Crystal & Space group & System & Functional & Result \\
\hline
cubic antiperovskite Ca3NBi & - & - & r²SCAN+rVV10 & ν_H 0.162; polycrystalline P-wave velocity 5.233 km s⁻¹; transverse wave speed c_T in a polycrystalline solid 3.324 km s⁻¹; elastic-constant Debye temperature T_D 381.0 K \\
Sc2Ta2Al3 & Cmmm, No. 65 & neutral Al-on-Sc antisite (AlSc), 28 atoms/cell & DFT (PBEsol) & average outward displacement of the defect's nearest neighbors -0.003 Å; largest host-atom relaxation distance 0.060 Å \\